Simulation summary

Q: What does r²SCAN+rVV10 give for an inhibitor layer of aniline (bound by aniline → aniline*) on amorphous HfO2 bearing 6.7 fluorine atoms per square nanometer (1.19 nm² cell) (remark: this method missed its lab check on layers' densities and losses; one patch of a glass that a learned potential made; the slab has a lower form)?
A: The θ_sat, until sites run out or further molecules gain over 0.5 eV less than the first is 3.3 molecules per nm².

Q: What does LC-ωPBE-D3(BJ)/SMD//B3LYP-D4 give for the cleavage of the Si–O bond by HF in water for the Si(OSiH3)(OH)2-OSiH3 cluster model of SiO2 (4 further explicit waters, etchant at 1 mol/L, associative path) (remark: this method missed its lab check; in ωB97M-V/SMD it lies below a neighboring minimum, so is no barrier from that side)?
A: The G_rel of the 2nd TS (H transfer, 25 °C, reference: reactants at infinite separation) is 49.3 kJ/mol and the free energy of the third transition state (Si-O bond breaking) with respect to the isolated reactants at 25 °C is 49.7 kJ/mol.

Task: estimate the rev-vdW-DF2//r²SCAN+rVV10 result for the reaction ScBr2* + F* → Sc vacancy + ScFBr2(g) at a top Sc atom (originally bonded to 5 F) on ScF3(100) (5-fold-coordinated site) (1.62 nm² cell) (remark: not checked against measurements; a state may be metastable; the vacancy's form may be peculiar to r2SCAN+rVV10).
Answer: ΔE_des of the etch product 5.05 eV

Q: What does scalar-relativistic ωB97M-V give for the isolated neutral P–In diatomic system (lowest electronic state found, head-on collision, by centre-of-mass energy) (remark: not checked against measurements)?
A: The r_min(E = 1 eV) is 1.881 Å, the r_min(E = 3 eV) is 1.761 Å, the r_min(E = 10 eV) is 1.552 Å, the r_min(E = 30 eV) is 1.307 Å, the r_min(E = 100 eV) is 1.024 Å and the r_min(E = 300 eV) is 0.796 Å.